| Crystal | Symmetry | System | Method | Result | expt. |
|---|---|---|---|---|---|
| GeSiO4 | No. 7 | neutral vacancy on the oxygen sublattice (VO) (site 1 of 4), supercell of 24 atoms | HSE06@PBE | calculated maximum gap around the Fermi energy 5.576 eV; calculated highest occupied to lowest unoccupied eigenvalue gap 5.576 eV | - |
| layered LiNbO2 | - | - | TPSS | calculated maximum gap around the Fermi energy 2.147 eV; calculated highest occupied to lowest unoccupied eigenvalue gap 1.714 eV | - |
| Ge2Si3 | Cm | - | GFN1-xTB (tight binding) | calculated maximum gap around the Fermi energy 0.347 eV; calculated highest occupied to lowest unoccupied eigenvalue gap 0.347 eV | - |
| Ga2AlP3 | No. 156 | - | SCAN | calculated maximum gap around the Fermi energy 1.881 eV; calculated highest occupied to lowest unoccupied eigenvalue gap 1.881 eV | - |
| GaAlSb2 | Cm | - | LDA | calculated maximum gap around the Fermi energy 0.556 eV; calculated highest occupied to lowest unoccupied eigenvalue gap 0.556 eV | - |
| tetragonal CsHF2 | - | potassium at the cesium position (KCs), 1 of 8 replaced | HSE06@PBE | calculated maximum gap around the Fermi energy 8.646 eV; calculated highest occupied to lowest unoccupied eigenvalue gap 8.646 eV | - |
| AgNaBr2 | No. 166 | selenium at the bromine position (SeBr), 1 of 14 replaced | HSE06 | calculated maximum gap around the Fermi energy 2.336 eV; calculated highest occupied to lowest unoccupied eigenvalue gap 0.687 eV; total magnetization of the cell 1 Bohr magnetons; maximum local spin moment 0.317 Bohr magnetons | - |
| MgZnO2 | No. 156 | - | optB88-vdW+U | calculated maximum gap around the Fermi energy 2.484 eV; calculated highest occupied to lowest unoccupied eigenvalue gap 2.484 eV | Mg0.5Zn0.5O (alloy): band gap 4.5 eV (film) |